First-principles data

With r²SCAN on HSE06 geometries, we obtain for a pair made of Zn replacing In and N replacing O in bixbyite indium(III) oxide (Ia-3, no. 206) (charge +1, spin 1/2, on the In site with 6 O at a mean 2.19 Å, about C1 symmetry, nucleus: In with 5 O at 2.09 to 2.19 Å, 3.44 Å from the atom with the most spin) a quadrupole coupling eQVzz/h of ¹¹⁵In of 284 MHz and a net spin on the atom (in its Voronoi cell) of 0.001 electrons.